Computed values

tetragonal MgCd₂Zn₂Se₅ [I4̄m2] | vdW-DF3-opt2 | enthalpy of formation: -0.73 eV atom⁻¹
Mg2NbAg3 [P4/mmm] | AM05 | enthalpy of formation: -0.02 eV atom⁻¹
rhombohedral YInSe₂ [R3m] | LDA (remark: doubtful: it includes the strain energy of another functional's geometry) | enthalpy of formation: -1.25 eV atom⁻¹
VCo [Cmmm] | SevenNet-l3i5 (machine-learned potential) (remark: doubtful: it relaxed to a cell whose proportions differ from the given one's by over 8%) | enthalpy of formation: -0.19 eV atom⁻¹
triclinic Ti₂S₄Br₃Cl [P1] | SCAN (remark: doubtful: it includes the strain energy of another functional's geometry) | enthalpy of formation: -1.23 eV atom⁻¹
hexagonal W₂Nb₃C₅ [P6̄m2] | OFR2 (remark: doubtful: it includes the strain energy of another functional's geometry) | enthalpy of formation: -0.27 eV atom⁻¹
tetragonal Ti₃Zn₂Si [P4/mmm] | HSE06 | enthalpy of formation: -0.30 eV atom⁻¹
monoclinic CdZnHg₂Se₃Te [Cm] | PBEsol | enthalpy of formation: -0.34 eV atom⁻¹
monoclinic CdSiGeO₅ [C2/c] | PBEsol | enthalpy of formation: -1.94 eV atom⁻¹
YSc5Al4 [P4/mmm] | LDA (remark: doubtful: it includes the strain energy of another functional's geometry) | enthalpy of formation: -0.36 eV atom⁻¹
BaNi2Si2 [C2/m] | optB86b-vdW | enthalpy of formation: -0.57 eV atom⁻¹
monoclinic Al₂BiAsTe₄ [P2/m] | r2SCAN | enthalpy of formation: -0.04 eV atom⁻¹
monoclinic In₂Sc₃P₃N₂ [C2/m] | r²SCAN+D3(BJ) | enthalpy of formation: -0.94 eV atom⁻¹
cubic Rb₂LiSb [F4̄3m] | PBEsol | enthalpy of formation: -0.34 eV atom⁻¹
cubic lithium bismuthide | PBEsol | enthalpy of formation: -0.57 eV atom⁻¹ [expt.: formation enthalpy = -224 kJ/mol, or -0.581 eV/atom (BiF3 type (D0_3), 298 K)]
orthorhombic ZrFe₃Co₂ [Imm2] | r²SCAN-L | enthalpy of formation: -0.16 eV atom⁻¹